Simulation summary

crystal & space group & theory & remark & heat of formation [eV per atom] \\
\hline
SnGe$_4$Se$_3$Te$_2$ & I4mm & MACE-MPA-0 (machine-learned potential) & - & -0.20 \\
Pb$_4$GeSe$_5$ & I4 & mBEEF & doubtful: it includes the strain energy of another functional's geometry & -0.43 \\
MgCd3Se3Te & P3m1 & DFT-LDA & doubtful: it includes the strain energy of another functional's geometry & -0.63 \\
C$_{16}$H$_{48}$Ge$_4$Ga$_2$P$_2$ & P-1 & BLYP+D3(BJ) & doubtful: it includes the strain energy of another functional's geometry & -0.16 \\
carbon dioxide & Fm-3m & RPA@r²SCAN & - & 2.42 \\
Sc-Ru-Ag compound Sc$_4$RuAg$_3$ & P4/mmm & DFT (PBEsol) & - & -0.39 \\
B$_4$NPAs$_2$ & P-4m2 & DFT (PBEsol) & - & -0.04 \\
In$_2$AlPAs$_2$ & Pm & r²SCAN+rVV10 & doubtful: it includes the strain energy of another functional's geometry & -0.42 \\
Lu2Ir5B4 & Fmmm & PET-OMat-S (machine-learned potential) & - & -0.72 \\
Ti2MoN3 & Immm & PET-OMat-S (machine-learned potential) & - & -1.26 \\
Nb-W-Co compound Nb$_2$WCo$_5$ & Imm2 & HSE06 hybrid DFT & doubtful: it includes the strain energy of another functional's geometry & 0.45 \\
Cs$_2$NaSbO$_4$ & I-4 & DFT (PBEsol) & - & -1.62 \\